{"formula": "Ti2Te", "sg": "I4/mmm, #139", "case": "neutral interstitial hydrogen, 27-atom cell", "xc": "PBEsol+DMFT", "largest long-lived d-shell local moment in the paramagnetic state [μB]": 0.222, "largest instantaneous d-shell magnetic moment [μB]": 1.695}
{"formula": "Zr2Ta3NbN2", "sg": "P4mm", "xc": "PBEsol+DMFT", "largest long-lived d-shell local moment in the paramagnetic state [μB]": 0.028, "largest instantaneous d-shell magnetic moment [μB]": 1.717, "quasiparticle mass enhancement factor m*/mb": 1.015}
{"formula": "Co2NiB", "sg": "C2, #5", "case": "iron substitutional on nickel, 1 in 8", "xc": "PBEsol+DMFT", "largest long-lived d-shell local moment in the paramagnetic state [μB]": 1.425, "largest instantaneous d-shell magnetic moment [μB]": 2.165}
{"formula": "LaCuO3", "sg": "R-3c, #167", "xc": "PBEsol+DMFT", "largest long-lived d-shell local moment in the paramagnetic state [μB]": 0.109, "largest instantaneous d-shell magnetic moment [μB]": 0.941}
{"formula": "Mn6Rh5Pd", "sg": "Cmmm", "case": "(010) surface, 6.4 Å film", "xc": "PBEsol+DMFT", "largest long-lived d-shell local moment in the paramagnetic state [μB]": 4.025, "largest instantaneous d-shell magnetic moment [μB]": 4.113}
{"formula": "Pd2Cu2InSn", "sg": "I4mm", "case": "(100) surface, 3.8 Å film", "xc": "PBEsol+DMFT", "largest long-lived d-shell local moment in the paramagnetic state [μB]": 0.015, "largest instantaneous d-shell magnetic moment [μB]": 0.637, "quasiparticle mass enhancement factor m*/mb": 1.008}
{"formula": "Fe3AlGe(10-11)", "sg": "R-3m, #166", "case": "8.4 Å film", "xc": "PBEsol+DMFT", "largest long-lived d-shell local moment in the paramagnetic state [μB]": 1.924, "largest instantaneous d-shell magnetic moment [μB]": 2.369}
{"formula": "BaMnFeAs2(100)", "sg": "I-4m2, #119", "case": "5.9 Å film", "xc": "PBEsol+DMFT", "largest long-lived d-shell local moment in the paramagnetic state [μB]": 3.521, "largest instantaneous d-shell magnetic moment [μB]": 3.669}